Calculated properties

aluminum monoxide (AlO) [P4$_1$2$_1$2]; DFT (LDA); average volume per atom 15.0 Å3/atom
orthorhombic NdNi4Si [Cmmm, No. 65]; DFT-PBEsol; average volume per atom 13.4 Å3/atom
Ag$_2$Pd$_5$Zr [I4/mmm]; MACE-MPA-0 (machine-learned potential); average volume per atom 16.6 Å3/atom
NiPtFe$_8$ [P3m1]; DFT-PBEsol; average volume per atom 11.9 Å3/atom
SnSb$_3$ [Pmm2]; MS-PBEl (remark: doubtful: it relaxed to a cell whose proportions differ from the given one's by over 8%); average volume per atom 28.8 Å3/atom
CoTa [Pmma]; DFT-PBEsol; average volume per atom 13.7 Å3/atom
Ag$_6$Cu [R$\bar{3}$m], P = 10 GPa; EAM (force field); average volume per atom 15.4 Å3/atom
Cd$_2$Cu$_4$MnMg [P4/mmm]; DFT-PBEsol; average volume per atom 14.5 Å3/atom